{"compound": "Pb6SeTe5", "space_group": "C2/m", "system": "biaxially strained by +2.4% in the (100) plane", "method": "GFN1-xTB (tight binding)", "ΔE vs. the undeformed cell [meV per atom]": 7.751, "average in-plane stress (σxx + σyy)/2 (tensile > 0) [GPa]": 1.774}
{"compound": "CsGaTe2", "space_group": "C2/c", "system": "-3% biaxial strain in (010), no Poisson relaxation", "method": "PET-MAD-S 1.6 (machine-learned potential)", "ΔE vs. the undeformed cell [meV per atom]": 10.84, "average in-plane stress (σxx + σyy)/2 (tensile > 0) [GPa]": -1.566}
{"compound": "ordered Ba0.5Sr0.5Zr0.5Ti0.5O3", "space_group": "Pmmm", "system": "-2.4% uniaxial deformation along [010]", "method": "PBE", "ΔE vs. the undeformed cell [meV per atom]": 6.373, "axial stress under uniaxial loading (tensile positive) [GPa]": -6.044}
{"compound": "ordered In0.5Ga0.5As0.75P0.25", "space_group": "P3m1", "system": "biaxially strained by +2% in the (10-10) plane", "method": "PET-OMAD-S (machine-learned potential)", "ΔE vs. the undeformed cell [meV per atom]": 7.148, "average in-plane stress (σxx + σyy)/2 (tensile > 0) [GPa]": 2.256}
{"compound": "Mg2AsCl", "space_group": "R3m", "system": "biaxially strained by +3% in the (0001) plane", "method": "PET-OMat-S+D3(BJ) (machine-learned potential)", "ΔE vs. the undeformed cell [meV per atom]": 12.92, "average in-plane stress (σxx + σyy)/2 (tensile > 0) [GPa]": 2.645}
{"compound": "Cu3VO4", "space_group": "I-42m", "system": "+2% uniaxial deformation along [100]", "method": "MACE-MPA-0 (machine-learned potential)", "ΔE vs. the undeformed cell [meV per atom]": 0.873, "axial stress under uniaxial loading (tensile positive) [GPa]": 1.157}
{"compound": "Li4Sr", "space_group": "P6_3/mmc", "system": "-1.2% uniaxial deformation along [0001]", "method": "PET-OMat-S (machine-learned potential)", "ΔE vs. the undeformed cell [meV per atom]": 0.224, "axial stress under uniaxial loading (tensile positive) [GPa]": -0.215}
{"compound": "tetragonal perovskite BaTiO3", "system": "shear strain of +3.6% between the [110] and [001] directions", "method": "rigid-ion Morse (force field)", "remark": "doubtful", "ΔE vs. the undeformed cell [meV per atom]": 6.780, "shear stress τ [GPa]": 4.703}
{"compound": "Sn2Ge3SSe4", "space_group": "Cm", "system": "+1% biaxial strain in the (001) plane", "method": "r2SCAN", "ΔE vs. the undeformed cell [meV per atom]": 1.466, "average in-plane stress (σxx + σyy)/2 (tensile > 0) [GPa]": 1.013}
{"compound": "monoclinic TiO", "system": "biaxially strained by +1% in the (001) plane", "method": "PBEsol", "ΔE vs. the undeformed cell [meV per atom]": 2.723, "average in-plane stress (σxx + σyy)/2 (tensile > 0) [GPa]": 4.064}
{"compound": "Mo3Fe3Sn2", "space_group": "Amm2", "system": "+2.4% uniaxial strain along [001]", "method": "MACE-MPA-0 (machine-learned potential)", "ΔE vs. the undeformed cell [meV per atom]": 2.502, "axial stress under uniaxial loading (tensile positive) [GPa]": 2.197}
{"compound": "ZrSiC2", "space_group": "R3m", "system": "+1.5% uniaxial strain along [0001]", "method": "WC", "ΔE vs. the undeformed cell [meV per atom]": 2.696, "axial stress under uniaxial loading (tensile positive) [GPa]": 4.590}